DFT-r2SCAN run on amorphous InGaZnO4 (cooled at 3 K/ps), Zn atom (bonded to 4 O; 3.30 Å from the defect) at an O vacancy holding one H (charge -1; as H on metal; the missing O was bonded to 2 Ga and 2 Zn; nearest metals Zn at 1.3 Å, Zn at 1.6 Å, Ga at 2.3 Å, In at 2.8 Å and Ga at 3.2 Å) (remark: such values missed their lab check; a learned potential made the glass; it may ionize in a larger cell; metals trap two of the electrons, and in HSE06 such forms are almost never as stable as charge +1) finished: ⁶⁷Zn quadrupolar coupling constant C_Q = -14.3 MHz, electric-field-gradient (EFG) asymmetry η = 0.68